Q: What does transition-state theory on r2SCAN+rVV10 (no better than guessing on published processes) give for the initial uptake of bis(cyclopentadienyl)cobalt with no inhibitor on disordered RuO2 layer on Ru(0001), with 3.8 OH per nm² (a model of ruthenium's native oxide) versus amorphous SiO2 with 4.1 OH per nm² (precursor at 10 Pa) (remark: this method missed its lab check on sticking probabilities; first steps on ideal surfaces, not a film's selectivity; one patch of a glass that a learned potential made; the slab has a lower form; this approach missed its lab check on selectivity; uptake on oxidised Ru may be too high)?
A: The log10 of the uptake rate on oxidised Ru over that on SiO2 (150 °C) is 5.8, the log10 of the uptake rate on oxidised Ru over that on SiO2 (250 °C) is 5.3 and the log10 of the uptake rate on oxidised Ru over that on SiO2 (350 °C) is 5.1.